Computed values

Compound	Space group	Case	Theory	N(E) within ~0.2 eV of EF [states/eV per atom]
BaCa2Ag2Ga2	R-3m	on the lattice of BaCa2Zn2Ga2	SCAN+rVV10	0.821
6R-TaSe2	R3m	at p = 1.5 GPa	optB88-vdW	0.607